Simulation summary

1. LuCo3 in Pm-3m: r2SCAN meta-GGA mass density 10.54 g cm⁻³, energy relative to competing phases 285 meV per atom, cohesive energy 4.51 eV atom⁻¹, DOS at EF 0.69 per eV per atom
2. Ti4GaC2 in Cmcm: r2SCAN meta-GGA mass density 5.21 g cm⁻³, energy relative to competing phases 36 meV per atom, cohesive energy 6.06 eV atom⁻¹, DOS at EF 0.50 per eV per atom
3. 1T-platinum diselenide: optB86b-vdW mass density 9.49 g cm⁻³, energy relative to competing phases -91 meV per atom, DOS at EF 0.26 per eV per atom; vs experiment: density = 9.53 g/cm³
4. wurtzite zinc sulphide in P6_3mc, hexagonal: r2SCAN meta-GGA mass density 4.13 g cm⁻³, cohesive energy 3.18 eV atom⁻¹; vs experiment: density = 4.09 g/cm³ (wurtzite 2H, X-ray density); ZnS (phase not stated): cohesive energy = 3.161 eV per atom (atomization energy per formula unit)
5. ScO in Fm-3m: r²SCAN+rVV10 mass density 4.65 g cm⁻³, cohesive energy 6.72 eV atom⁻¹, DOS at EF 0.446 per eV per atom
6. Mg8Sc15GaO32 in R-3m, rhombohedral: r²SCAN0 mass density 3.68 g cm⁻³, energy relative to competing phases 55 meV per atom
7. RuB26N27 in Cm, monoclinic: r²SCAN+rVV10 mass density 2.64 g cm⁻³, energy relative to competing phases 77 meV per atom, cohesive energy 6.84 eV atom⁻¹
8. Y27SnN26 in Fm-3m, cubic: r²SCANh mass density 5.87 g cm⁻³, energy relative to competing phases 127 meV per atom